Computed values

formula  method  remark  result
crystalline Hf3NbN4 on amorphous HfO2 with 4.5 O/nm² between them  DFT (r2SCAN)  a learned potential made the glass; this method failed its lab check  metal gate effective work function 4.227 eV
Fm-3m Th(100) on Pbam Bi2Al4O9(001)  r2SCAN+rVV10 with HSE06 band edges  this method failed a lab check: a barrier's change between two metals on one substrate  electron Schottky barrier 0.99 eV; hole Schottky barrier 2.87 eV
cubic PbS(100) with a rock-salt MgO(100) overlayer  r2SCAN+rVV10  -  work of separation W_sep 0.51 J m-2; shortest interfacial contact distance 2.98 angstrom; dipole potential step across the interface 0.10 eV
rhombohedral Cs2O(0001) with a tetragonal CuBSe2(110) overlayer  r2SCAN+rVV10 with HSE06 band edges  -  VBO (CuBSe2 relative to Cs2O) -0.94 eV; CBO (CuBSe2 relative to Cs2O) -0.87 eV
orthorhombic BaPdS2(010) with a cubic Bi4Si3O12(110) overlayer  r2SCAN+rVV10 with HSE06 band edges  -  VBO (Bi4Si3O12 relative to BaPdS2) -2.41 eV
cubic Sc2O3(100) with a CaFe2O4-type SrIn2O4(001) overlayer  r2SCAN+rVV10 with HSE06 band edges  -  VBO (SrIn2O4 relative to Sc2O3) 0.02 eV; CBO (SrIn2O4 relative to Sc2O3) -2.18 eV
Mo0.5W0.5S2 on MoSe2  r2SCAN+rVV10 with HSE06 band edges  -  CBO (Mo0.5W0.5S2 relative to MoSe2) -0.217 eV
chalcopyrite CuAlTe2(110) with a tetragonal CuInSe2(110) overlayer  r2SCAN+rVV10  this method missed its lab check  CBO (CuInSe2 relative to CuAlTe2) -1.70 eV
YZn3–Ga2AsP(110) interface  r2SCAN with HSE06 band edges  this method failed its lab check  electron Schottky barrier 0.91 eV; hole Schottky barrier 0.89 eV
wurtzite-derived Zn2PN3(100) with an orthorhombic Rh2O3(100) overlayer  r2SCAN+rVV10  -  work of separation W_sep 3.08 J m-2; shortest interfacial contact distance 1.96 angstrom; dipole potential step across the interface 0.75 eV
cubic CuCl(110) with a tetragonal ZnGeP2(110) overlayer  r2SCAN+rVV10  -  ideal work of separation 1.08 J m-2; shortest interfacial contact distance 2.17 angstrom; potential energy step across the interfacial dipole layer 0.12 eV
Si(001) with a SiO2 overlayer, rough model  r2SCAN+rVV10  an idealized interface; not checked against measurements  relaxed-ion inverse interface capacitance 9.6 m²/F; ΔEOT in the static (relaxed-ion) limit 3.3 angstrom
film of cubic Fe(110) on cubic BaF2(110)  r2SCAN+rVV10 with HSE06 band edges  this method failed a lab check: a barrier's change between two metals on one substrate  electron Schottky barrier 2.50 eV; hole Schottky barrier 6.33 eV
NbAl3–Ga2AsP(110) interface  r2SCAN with HSE06 band edges  this method failed its lab check  electron Schottky barrier 0.82 eV; hole Schottky barrier 0.99 eV
R-3m PtCoO2(11-20) on Pnma Ca2Ge(100)  r2SCAN+rVV10  -  shortest interfacial contact distance 2.16 angstrom; dipole potential step across the interface 2.42 eV
AgMg(110) on LaScO3(100) (orthorhombic perovskite structure)  r2SCAN+rVV10  -  film–substrate separation 1.94 angstrom
cubic KCl(100) with a B2 ErMg(110) overlayer  r2SCAN+rVV10  -  shortest interfacial contact distance 2.84 angstrom; dipole potential step across the interface 2.28 eV
ferroelectric orthorhombic ZrO2(210) with a rhombohedral InF3(01-12) overlayer  r2SCAN+rVV10  -  work of separation W_sep 1.42 J m-2; shortest interfacial contact distance 2.06 angstrom; dipole potential step across the interface 0.18 eV
hexagonal MoSe2(0001) with a rhombohedral AlF3(10-11) overlayer  r2SCAN+rVV10 with HSE06 band edges  -  VBO (AlF3 relative to MoSe2) -8.43 eV; CBO (AlF3 relative to MoSe2) 0.91 eV
P-3m1 Mg3Sb2(0001) on I4/mcm BaTe2(101)  r2SCAN+rVV10  -  work of separation W_sep 0.94 J m-2; shortest interfacial contact distance 2.75 angstrom; dipole potential step across the interface -0.61 eV
Cmcm DyCl3(021) on Fm-3m CaF2(111)  r2SCAN+rVV10 with HSE06 band edges  4f levels left out  VBO (DyCl3 relative to CaF2) 2.76 eV; CBO (DyCl3 relative to CaF2) -1.95 eV
P42/mnm CoGa3(100) on Pbcn MgTe2O5(110)  r2SCAN+rVV10  -  shortest interfacial contact distance 1.88 angstrom; dipole potential step across the interface -0.31 eV
amorphous B0.8Sc0.2O1.5 on GaAs  r2SCAN with hybrid band edges  a learned potential made the glass; this method failed its lab check  CBO (B0.8Sc0.2O1.5 relative to GaAs) 3.597 eV; VBO (GaAs relative to B0.8Sc0.2O1.5) 3.955 eV
rhombohedral LaAlO3(01-12) with a tetragonal Pd4Se(001) overlayer  r2SCAN+rVV10  -  shortest interfacial contact distance 2.10 angstrom